Simulation summary

Formula & Space group & System & Method & Remark & Result \\
\hline
orthorhombic Cd$_3$Au$_2$Ni$_3$ & Pmmm & +0.8% (001) biaxial strain & PBE & - & E$_{strain}$ 0.806 meV per atom; average in-plane stress (tensile positive) 1.045 GPa \\
Ge3SiO8 & R-3 & +2.4% biaxial strain in the (0001) plane, other dimensions held & SevenNet-l3i5 (machine-learned potential) & - & E$_{strain}$ 18.15 meV per atom; average in-plane stress (tensile positive) 13.30 GPa \\
rhombohedral GaCo$_4$Ge$_3$ & R3 & +2% biaxial strain in (11$\bar{2}$0), no Poisson relaxation & CHGNet 0.3.0 (machine-learned potential) & - & E$_{strain}$ 9.995 meV per atom; average in-plane stress (tensile positive) 6.074 GPa \\
monoclinic Al$_2$Mg$_3$N$_4$ & C2/c & +2% (100) biaxial strain & SevenNet-0 (machine-learned potential) & - & E$_{strain}$ 5.957 meV per atom; average in-plane stress (tensile positive) 4.140 GPa \\
monoclinic AlIn$_3$N$_4$ & C2/m & +2% axial strain in the [010] direction & PBE & - & E$_{strain}$ 3.745 meV per atom; uniaxial stress (+ tensile, − compressive) 5.093 GPa \\
rhombohedral Al$_5$P$_3$As$_2$ & R3m & +2% axial strain in the [0001] direction & GFN1-xTB (tight binding) & - & E$_{strain}$ 2.999 meV per atom; uniaxial stress (+ tensile, − compressive) 2.225 GPa \\
cubic CoTi & Pm$\bar{3}$m & +0.75% (001) biaxial strain & PET-OMat-S (machine-learned potential) & - & E$_{strain}$ 1.175 meV per atom; average in-plane stress (tensile positive) 1.852 GPa \\
In5Bi3 & I4/mcm & -2% uniaxial strain along [110] & LDA & doubtful & E$_{strain}$ 1.874 meV per atom \\